Computed values

K2BrCl (P4/mmm) | DFT-PBE (remark: doubtful: it includes the strain energy of another functional's geometry) | alloy formation enthalpy from the Fm-3m parent compounds KCl and KBr 8.744 meV/atom